Computed values

Crystal; Space group; Method; Remark; Formation energy [eV per atom]
LaAl; No. 221; GAM; -; -0.12
Pb2GeSSe2; Imm2; PBEsol; -; -0.42
ordered Ba0.25Ca0.75O; No. 65; r2SCAN; -; -2.99
LaAg4; No. 139; r2SCAN; -; -0.19
Ba2SrIn2AsP3; No. 8; r2SCAN+D3(BJ)-ATM+SOC; doubtful: it includes the strain energy of another functional's geometry; -1.02
AgAuSn8; No. 21; MS-B86bl; -; -0.06
TaNb2Rh3; P4/mmm; HSE06; doubtful: it includes the strain energy of another functional's geometry; -0.57
NbIrPb; F-43m; SCAN; doubtful: it includes the strain energy of another functional's geometry; -0.39
Al5N2As3; Cm; r2SCAN+D3(BJ)+SOC; doubtful: it includes the strain energy of another functional's geometry; -0.76
ordered W0.5Mo0.5Rh; No. 139; LDA; -; -0.21
ordered Zr0.25Ti0.75TaSi; No. 107; PET-OMat-S (machine-learned potential); -; -0.54
InNbF6; Fm-3m; AM05; -; -2.85
IrCu2Al; I4/mmm; PBEsol; -; -0.23
half-Heusler ScAuPb; -; RPA@r2SCAN; -; -0.57
BiAlTe3; No. 11; SCAN; doubtful: it includes the strain energy of another functional's geometry; -0.23
V3C4; No. 71; MS-PBEl; doubtful: the cell's symmetry or starting geometry may have kept it from a lower structure; 0.38